{"compound": "cesium orthoborate", "space_group": "#176", "method": "r2SCAN+rVV10", "magnetization M [Bohr magnetons per atom]": 0.00}